Calculated properties

When Bi_{Se} (4-fold site) in Sr2SnSe4 in Ama2 (1 in 16) is calculated with DFT (PBEsol), the ΔE_sub is 2.56 eV.

We ran TPSS on S_{Se} (site 2 of 2) in ordered PbSe0.5Te0.5 in P2/m (1 in 6) (remark: doubtful: it includes the strain energy of another functional's geometry) and found that its ΔE_sub is 0.23 eV.

When Sn substituting for Sb in a sheet of Cu2Sb2S5 (1 in 8) is calculated with HSE06 hybrid DFT (remark: doubtful: the cells may differ in a second way, such as a distortion that only some of them made, so their differences needn't come from the stated change), the ΔE_sub is -0.72 eV.

We ran DFT (PBEsol) on Si substituting for Ga in Ga4As3Sb in I-42m (1 in 20) (remark: doubtful) and found that its ΔE_sub is 1.15 eV.

We ran DFT-LDA on Sn_{Ga} (next to 12 Ga) in HfGa7 in Fm-3m (1 in 28) (remark: doubtful: it includes the strain energy of another functional's geometry) and found that its ΔE_sub is 0.54 eV.

When In_{Si} in Ag2CuSiS4 in I-4 (1 in 4) is calculated with HSE06 hybrid DFT, the ΔE_sub is 1.64 eV.

When Ni_{Sn} in IrSn in P-3m1 (1 in 18) is calculated with SOGGA (remark: doubtful: it includes the strain energy of another functional's geometry), the ΔE_sub is 2.87 eV.

When S_{Br} (next to 1 Ca and 2 Pb) in a sheet of Ca2PbBr6 (1 in 18) is calculated with r²SCAN+rVV10 (remark: doubtful: it includes the strain energy of another functional's geometry), the ΔE_sub is 2.54 eV.

When Br_{S} (next to 4 Cd) in ordered Cd0.8Zn0.2S in I-4 (1 in 15) is calculated with PET-OMat-S (machine-learned potential), the ΔE_sub is 0.28 eV.

We ran BEEF-vdW on Zn_{Si} (3-fold site) in Yb3Si5 in P31m (1 in 15) (remark: doubtful: it includes the strain energy of another functional's geometry) and found that its ΔE_sub is 0.62 eV.

We ran DFT-LDA on Nb_{Zn} in IGZO (InGaZnO4) in R3m (1 in 4) (remark: doubtful: it includes the strain energy of another functional's geometry) and found that its ΔE_sub is 1.00 eV.

We ran r2SCAN meta-GGA on Os_{Fe} in TiFeO4 in I-4m2 (1 in 5) (remark: doubtful) and found that its ΔE_sub is -0.22 eV.

When S substituting for As (site 3 of 5) in In2Ga6As5Sb3 in P3m1 (1 in 15) is calculated with DFT (PBEsol), the ΔE_sub is 0.18 eV.

We ran r2SCAN meta-GGA on Br_{B} in Pt2B in P63/mmc (1 in 8) and found that its ΔE_sub is 4.26 eV.

When Ta substituting for Nb in Zr3NbN4 in R-3m (1 in 4) is calculated with DFT (PBEsol), the ΔE_sub is 0.09 eV.

When Al substituting for Sn (site 2 of 2) in SnSiGe2 in Pmc21 (1 in 8) is calculated with MACE-MPA-0 (machine-learned potential), the ΔE_sub is -0.10 eV.